First-principles data

Within r2SCAN, F at the Σ3 (111)[1-10] symmetric tilt grain boundary of bcc W (Γ = 1/0.70 atoms/nm²) (remark: not checked against measurements) is found to have a free-surface segregation energy from a substitutional site in bulk W (negative if bound) (solute left where the cleavage finds it) of -6.49 eV.